DFT results

crystal  symmetry  system  functional  cell volume per atom [Å³/atom]
trigonal Zn2In2S2Se3  P-3m1  -  r²SCAN+D3(BJ)  23
hexagonal Ni3GeTe2  P63/mmc  -  r²SCAN+D3(BJ)  18
hexagonal KPbGeO3F  P-6m2  -  GGA-PBEsol  19
Ba2Ag2HfS5  C2/m  -  r²SCAN  24
Sc2GaAlN4  I-4  -  MACE-MPA-0 (machine-learned potential)  13
hexagonal BaBi  P-6m2  -  r²SCAN  46
orthorhombic WIr5  Amm2  -2.4% biaxial strain in the (100) plane  r²SCAN  14
orthorhombic FeCo3Ni4  Immm  +1.6% biaxial strain in the (100) plane  MACE-MPA-0 (machine-learned potential)  11